Calculated properties

Compound; Symmetry; Method; Result
TaPt5; P2/m; PBEsol; average volume per atom 15.3 A^3/atom
Ag₆InSn; Fm3̄m; PET-OMat-S (machine-learned potential); "isotropic shear modulus μ (Hill approximation) 13.85 GPa; aggregate Young's modulus Y (VRH) 39.12 GPa; elastic tensor component C11 82.19 GPa; elastic tensor component C12 70.63 GPa; elastic tensor component C44 24.51 GPa; VRH Poisson's ratio 0.412"